formula & symmetry & functional & net magnetic moment μ [Bohr magnetons per atom] \\
\hline
YTl₂LiCl₆ & Fm3̄m & r²SCAN & 0.00 \\